r²SCAN run on polar orthorhombic Hf₀.₅Zr₀.₅O₂ (space group Pca2_1) with 6.25% of the cations replaced by La and 6.25% by P, zero stress, single Hf₁₄Zr₁₄La₂P₂O₆₄ SQS, single domain, axis 1 ∥ long axis, axis 3 ∥ P (fluorite reference) (remark: not checked against measurements; the polar phase is strongly distorted; a more distorted form of the stress-free polar phase is lower; uncertain, as one strain is very soft) finished: piezoelectric strain constant d31 = 19.2 pm/V, piezoelectric strain constant d32 = -26.7 pm/V, piezoelectric strain constant d15 = 9.2 pm/V, piezoelectric strain constant d24 = 3.7 pm/V